Simulation summary

* F on N's site with added H near the interface of Al2O3 on GaN(0001), 0.4 Å from the Al2O3/Ga-face GaN(0001) interface (interface 1), on the GaN side: TASK (remark: one site in one model; includes a wider rearrangement of the stack; the same calculation in HSE06 missed its lab check) thermodynamic charge-state transition energy (+1/-1) from the valence band top of GaN 2.68 eV
* non-crystalline In–Ga–Zn oxide with [In]:[Ga]:[Zn] = 3:1:2, O atom (bonded to 4 In; 2.95 Å from the defect) at an O vacancy (charge +2; the missing O was bonded to 2 In, 1 Ga and 1 Zn; nearest metals In at 2.0 Å, Ga at 2.1 Å, In at 2.6 Å, Zn at 2.8 Å and Zn at 3.2 Å): HSE06 on r2SCAN geometries (remark: such values missed their lab check; a learned potential made the glass; includes a lasting rearrangement of the glass) oxygen-17 quadrupolar coupling C_Q 3.32 MHz
* rutile TiO2 with 2 Ti replaced by Mg and 4 by Sb in a supercell of 12 formula units, lowest arrangement found, stress-free, space group Pmmn: r2SCAN+rVV10 (remark: not checked against measurements) mean titanium–ligand distance 1.945 Å, min. Ti bond length 1.860 Å, ECoN(Ti) 5.6, maximum displacement of titanium atoms from their ideal sites 0.17 Å, mean antimony–ligand distance 1.984 Å, min. Sb bond length 1.953 Å
* TaB2 (space group #191), vanadium interstitial: DFT (r2SCAN) (remark: not checked against measurements; the ideal crystal is unstable in this method; it pushes an atom of B off its site) E_sol(V) vs. bulk V 7.69 eV
* zircon-type HfSiO4, (N_O–Si_Hf) defect complex, charge 0, spin 1/2, about Cs symmetry, nucleus: Si with 3 O at 1.63 to 1.64 Å and 1 N at 1.78 Å, 1.78 Å from the atom with the most spin: hybrid DFT (HSE06) net spin within the atom's Voronoi cell 0.013 electrons, spin-up minus spin-down s occupation in the atom's PAW sphere -0.004 electrons, p contribution to the site's PAW-sphere spin magnetisation -0.005 electrons, N_d↑ − N_d↓ in the atom's PAW sphere 0.008 electrons
* Ir_Si defect 4.6 Å beneath the Si/Ti-terminated (131) surface of C54 TiSi2, axes chosen so that a < b < c: BEEF-vdW on rescaled rev-vdW-DF2 geometries (remark: the same calculation in rev-vdW-DF2 missed its lab check on pure metals) formation energy of substitutional Ir on the Si site (referenced to the elemental solids) 1.03 eV
* reaction Al(N(CH3)2)2* → Al(N(CH3)2)* + N(CH3)2* on Al/Cu-terminated θ-CuAl2(101): harmonic transition-state theory on r2SCAN+rVV10//rev-vdW-DF2 (remark: the same calculation in rev-vdW-DF2 missed its lab check on barriers; the surface itself rearranges) log10 of the forward rate constant in s⁻¹ at 200 °C 8.2, log10 of the forward rate constant in s⁻¹ at 300 °C 9.1, log10 of the forward rate constant in s⁻¹ at 400 °C 9.7, log10 k_b (s⁻¹ per site, unit coverages) at 300 °C 6.4
* amorphous In-Ga mixed oxide with a molar In-to-Ga ratio of 2:1, In atom (with a share of the trapped electrons; neighbours O at 2.10, 2.24 and 2.28 Å; nearest metal Ga at 2.63 Å; 2.55 Å from the defect) at interstitial H (charge -1; as a hydroxyl; nearest metals In at 2.6 Å, In at 2.6 Å, In at 2.6 Å, Ga at 2.8 Å and In at 2.9 Å): r2SCAN ΔSCF (remark: not checked against measurements; a learned potential made the glass; it may ionize in a larger cell; metals trap two of the electrons, and in HSE06 such forms are almost never as stable as charge +1; without the cell's charged background, about 0.2 eV higher per unit of positive charge) In 3d core-level shift (CLS) from the mean In binding energy in the pristine film -0.25 eV